DFT results

BLYP gives the (110) surface of RuCuAl3 (I4mm) (4.4 Å film) a work function of 4.16 eV.